Simulation summary

[LAK on r2SCAN geometries] amorphous multicomponent oxide with In, Ga and Zn cations in a mole ratio of 1:3:6, Zn atom (neighbours O at 1.93, 1.93, 2.07 and 2.09 Å; nearest metal Zn at 2.71 Å; 3.06 Å from the defect) at interstitial H (charge +1; as a hydroxyl; nearest metals Zn at 2.5 Å, Ga at 2.7 Å, In at 2.8 Å, Zn at 3.0 Å and Zn at 3.1 Å) (remark: such values missed their lab check; a learned potential made the glass): ⁶⁷Zn quadrupole coupling constant (C_Q) = 36.3 MHz, η_Q = 0.79
[HSE06 on r2SCAN geometries] a-GaZnO (Ga:Zn = 1:2), Zn atom (bonded to 4 O at 1.91 to 2.02 Å), pristine structure from quench run 6 (remark: such values missed their lab check; a learned potential made the glass): ⁶⁷Zn quadrupole coupling constant (C_Q) = 16.0 MHz
[LAK on r2SCAN geometries] a-GaZnO (Ga:Zn = 1:5), Zn atom (bonded to 3 O and 1 H; to 4 O without the defect; 1.68 Å from the defect) at an O vacancy holding one H (charge +1; as H on metal; the missing O was bonded to 1 Ga and 2 Zn; nearest metals Zn at 1.7 Å, Zn at 1.8 Å, Ga at 2.9 Å, Zn at 3.0 Å and Zn at 3.5 Å) (remark: such values missed their lab check; a learned potential made the glass): ⁶⁷Zn quadrupole coupling constant (C_Q) = 49.7 MHz
[r2SCAN] amorphous In-Zn oxide (In:Zn = 1:5), Zn atom (bonded to 4 O; 3.05 Å from the defect) at interstitial H (charge +1; as a hydroxyl; nearest metals Zn at 2.4 Å, Zn at 2.4 Å, Zn at 2.5 Å, Zn at 2.8 Å and Zn at 2.8 Å) (remark: such values missed their lab check; a learned potential made the glass): ⁶⁷Zn quadrupole coupling constant (C_Q) = 29.2 MHz, η_Q = 0.59
[HSE06 on r2SCAN geometries] amorphous multicomponent oxide with In, Ga and Zn cations in a mole ratio of 3:1:1, Zn atom (bonded to 4 O; 3.67 Å from the defect) at an O vacancy (charge 0; the missing O was bonded to 3 In; nearest metals In at 1.7 Å, In at 1.9 Å, In at 2.0 Å, In at 3.6 Å and Zn at 3.7 Å) (remark: such values missed their lab check; a learned potential made the glass): ⁶⁷Zn quadrupole coupling constant (C_Q) = 27.8 MHz
[HSE06 on r2SCAN geometries] amorphous InGaZnO4, Zn atom (bonded to 4 O; 3.24 Å from the defect) at an O vacancy with one H 3.4 Å away (charge -1; as H on metal; the missing O was bonded to 3 In and 1 Ga; the metals nearest to the vacant site are Ga at 1.5 Å, Zn at 1.9 Å, Ga at 2.2 Å, Zn at 3.2 Å and Ga at 3.3 Å) (remark: such values missed their lab check; a learned potential made the glass; metals trap two of the electrons, and in HSE06 such forms are almost never as stable as charge +1): ⁶⁷Zn quadrupole coupling constant (C_Q) = 31.1 MHz
[r2SCAN] a-InZnO (In:Zn = 1:2), Zn atom (bonded to 5 O at 2.01 to 2.26 Å), pristine structure from quench run 7 (remark: such values missed their lab check; a learned potential made the glass): ⁶⁷Zn quadrupole coupling constant (C_Q) = 15.7 MHz, η_Q = 0.39
[r2SCAN] amorphous Ga-Zn oxide (Ga:Zn = 1:1), Zn atom (bonded to 4 O; 3.66 Å from the defect) at an O vacancy (charge +2; the missing O was bonded to 2 Ga and 1 Zn; nearest metals Zn at 1.6 Å, Ga at 2.2 Å, Ga at 2.6 Å, Zn at 3.2 Å and Ga at 3.3 Å) (remark: such values missed their lab check; a learned potential made the glass; includes a lasting rearrangement of the glass): ⁶⁷Zn quadrupole coupling constant (C_Q) = 40.1 MHz, η_Q = 0.62
[LAK on r2SCAN geometries] amorphous multicomponent oxide with In, Ga and Zn cations in a mole ratio of 2:1:3, Zn atom (bonded to 4 O; 3.23 Å from the defect) at an O vacancy (charge +2; the missing O was bonded to 2 Ga and 2 Zn; nearest metals Ga at 2.1 Å, Zn at 2.2 Å, Zn at 2.4 Å, Ga at 2.4 Å and Zn at 3.2 Å) (remark: such values missed their lab check; a learned potential made the glass): ⁶⁷Zn quadrupole coupling constant (C_Q) = 25.0 MHz
[LAK on r2SCAN geometries] a-InZnO (In:Zn = 1:1), Zn atom (bonded to 6 O; 3.81 Å from the defect) at an O vacancy (charge 0; the missing O was bonded to 1 In and 3 Zn; nearest metals In at 1.9 Å, Zn at 2.0 Å, Zn at 2.3 Å, Zn at 2.4 Å and In at 2.9 Å) (remark: such values missed their lab check; a learned potential made the glass; it may ionize in a larger cell): ⁶⁷Zn quadrupole coupling constant (C_Q) = 8.5 MHz
[LAK on r2SCAN geometries] amorphous multicomponent oxide with In, Ga and Zn cations in a mole ratio of 5:1:6, Zn atom (bonded to 4 O; 2.45 Å from the defect) at an O vacancy holding two H (charge 0; as two H on metals; the missing O was bonded to 1 In and 2 Zn; nearest metals Zn at 1.9 Å, In at 2.1 Å, Zn at 2.1 Å, Zn at 2.8 Å and Zn at 3.0 Å) (remark: such values missed their lab check; a learned potential made the glass; includes a lasting rearrangement of the glass): ⁶⁷Zn quadrupole coupling constant (C_Q) = 25.4 MHz
[r2SCAN] amorphous In-Zn oxide (In:Zn = 1:3), Zn atom (bonded to 5 O at 2.01 to 2.31 Å), defect-free, quenched sample 7 (remark: such values missed their lab check; a learned potential made the glass): ⁶⁷Zn quadrupole coupling constant (C_Q) = 11.5 MHz, η_Q = 0.51